Simulation summary

## Al2PAs [P21/m]
GAM results
lowest optical phonon at the zone centre (negative if imaginary): 75.13 cm⁻¹

## tetragonal Ag₂HgSnTe₄ [I4̄2m]
r2SCAN results
remark: without LO-TO splitting
highest zone-center phonon frequency: 181 cm-1

## tetragonal SnSi₆C₇ [I4̄m2]
MGGAC results
calculated band gap: 1.71 eV

## triclinic Cu₂InAlSe₃S [P1]
PBEsol results
volume: 21.8 Å³/atom